Q: What does PBE0 give for cubic Ca<sub>3</sub>MgSi<sub>2</sub> [Pn-3m] (remark: doubtful: it includes the strain energy of another functional's geometry)?
A: The formation energy referenced to the Fm-3m phases of Mg<sub>2</sub>Si and Ca<sub>2</sub>Si is 50.20 meV atom⁻¹.